Ta3W3Mo2 in Amm2, neutral Mo vacancy (next to 2 Mo, 4 Ta and 2 W), 32-atom cell, from the pure elements; PET-MAD-S 1.6 (machine-learned potential); defect formation energy 3.47 eV
NaLiPb2S3 in Cm; GGA-PBEsol; elastic Debye temperature θD 193.8 K
Ba₆IrPt in R-3; optB88-vdW (remark: doubtful: it includes the strain energy of another functional's geometry); formation energy per atom -0.36 eV atom⁻¹
HgZnSe₂, (100) surface slab, approximately 11 Å in thickness, {10-10}-oriented with respect to the parent hexagonal axes; SCAN+rVV10; E_vac − E_CBM 4.60 eV
FeBi₂HfO₆ in P2₁/c, (010)-oriented surface, t_film = 6.0 Å; r²SCAN; magnetic moment 0.40 μB per atom
ZrPdIn₂ in P4/mmm, (110)-oriented surface, t_film = 4.5 Å; r²SCAN; mean density of states in a window of roughly ±0.2 eV centred on EF 0.963 states/eV per atom
TaNbCo₃Al₃ in P4mm, neutral point defect V(Al) (12-fold site), 32-atom supercell; GGA-PBEsol; mean density of states in a window of roughly ±0.4 eV centred on EF 0.795 states/eV per atom; total magnetization of the cell 0.000 μ_B; largest on-site spin moment 0.000 μ_B
Mg₄Co in C2/c, point defect Mn(Co), 1 of 6 replaced; HSE06; mean density of states in a window of roughly ±0.4 eV centred on EF 0.329 states/eV per atom; electron spin polarization in an energy window around EF -11.16 %; total magnetization of the cell 11.55 μ_B; largest on-site spin moment 4.065 μ_B
Co₆Ga₅Al in Cmmm; HSE06 (remark: doubtful: it includes the strain energy of another functional's geometry); formation energy per atom -0.13 eV atom⁻¹
GeSiO₄ in P-42₁m, (001)-oriented surface, t_film = 11.2 Å; GGA-PBEsol; specific surface energy 2.59 J/m²
W₂Al, (11-20) surface slab, around 13 Å thick, {110} surface in the parent cubic setting, substitutional Cu on the outermost Al sites; SG4; computed Eg 0.00 eV
PbSn₂Se₂Te in P3m1, (11-20)-oriented surface, t_film = 6.5 Å; HISS+SOC (remark: doubtful: it includes the strain energy of another functional's geometry); specific surface energy 0.32 J/m²
NiO₂ in P6₃mc, two-dimensional crystal, 1L; r2SCAN+rVV10; valence band maximum below the vacuum level 8.77 eV
La3Co3Bi in P63/m, (0001) surface, 6.3 Å film; GGA-PBEsol; specific surface energy 1.00 J/m²
Hg3ZnS4, (010) film, about 8 Å thick (on the ordered crystal's own axes); HSEsol; valence band maximum below the vacuum level 6.28 eV
BaBiO₃ in P-1, point defect Se(Bi) (site 2 of 2), 1 of 6 replaced; HSE06 (remark: doubtful: the cell isn't fully relaxed); energy of substitution 1.21 eV
MgCd₃S₂Se₂ in R3m; MACE-MPA-0 (machine-learned potential); average volume per atom 27.4 Å3/atom
Pd₄AgSn, (100) surface slab, thickness: approx. 8 Å, indexing: ordered cell, substitution: Ni for outermost Pd; HSE12; computed Eg 0.00 eV
IrCuZn₆ in Pmm2; HSE12; mean density of states in a window of roughly ±0.4 eV centred on EF 0.223 states/eV per atom
Pt₂Ni₅Al₇ in P2/m; HSE06; mean density of states in a window of roughly ±0.4 eV centred on EF 0.281 states/eV per atom
TaPdTe5 in Cmcm, sheet, 1 layer; TASK; E_vac − EF 4.66 eV
W₄Al₃InO₁₆ in P-1; r²SCAN; mean density of states in a window of roughly ±0.4 eV centred on EF 0.429 states/eV per atom; WAlO₄–WInO₄ mixing energy (I41/a endmembers as reference) 28.05 meV/atom
LiBaInCl₆ in P312, (11-20)-oriented surface, t_film = 13.1 Å; HISS; E_vac − E_CBM 3.59 eV
RbZn₂BO₃Br₂ in R32, neutral point defect V(Br), relative to the pure elements, supercell of 36 atoms; HSE06; defect formation energy 3.80 eV